Simulation summary

- Hf at the Cu Σ11 (113) symmetric tilt GB with [1-10] tilt axis (fcc), one solute atom per 0.85 nm²: r2SCAN (remark: this method missed its lab check) impurity segregation energy from substitutional solution in bulk copper, energetically most favourable site (negative if bound) -0.39 eV